DFT-LDA predicts that MgSnCl6 (R-3, No. 148) (remark: doubtful: it includes the strain energy of another functional's geometry) has a formation energy of -1.43 eV per atom.

HSE06 hybrid DFT predicts that V8Pt (I4/mmm, No. 139) has a formation energy of -0.26 eV per atom.

MS2 predicts that Ca3Ag3AsP2 (P-6, No. 174) has a formation energy of -0.77 eV per atom.

optB88-vdW predicts that HfTa2VC3 (R3m) (remark: doubtful: it includes the strain energy of another functional's geometry) has a formation energy of -0.68 eV per atom.

DFT-LDA predicts that ZnNi5 (P6/mmm, No. 191) (remark: doubtful: it includes the strain energy of another functional's geometry) has a formation energy of 0.18 eV per atom.

DFT (PBEsol) gives Al7N3As3Sb (Imm2) a formation energy of -0.50 eV per atom.

BEEF-vdW gives Mg2Sc2Pd3Pt9 (I4/mmm, No. 139) (remark: doubtful: it includes the strain energy of another functional's geometry) a formation energy of -0.75 eV per atom.

HSE06 hybrid DFT gives CaLa2Se3 (P-3m1, No. 164) (remark: doubtful: it includes the strain energy of another functional's geometry) a formation energy of -2.20 eV per atom.

DFT (PBEsol) predicts that SrZnBiH (P3m1, No. 156) has a formation energy of -0.53 eV per atom.

DFT (PBEsol) predicts that BaYZn2Ga2 (P-3m1, No. 164) has a formation energy of -0.51 eV per atom.

RPA@r2SCAN predicts that ZnCu4In (F-43m, No. 216) has a formation energy of -0.03 eV per atom.

r2SCAN meta-GGA predicts that C12H8AgN5O3 (C2, No. 5) (remark: doubtful: it includes the strain energy of another functional's geometry) has a formation energy of -0.01 eV per atom.